Calculated properties

Crystal, Symmetry, Method, Remark, top zone-centre optical mode [cm^-1]
Sn2CuO3, Cmm2, SevenNet-0 (machine-learned potential), without LO-TO splitting, 484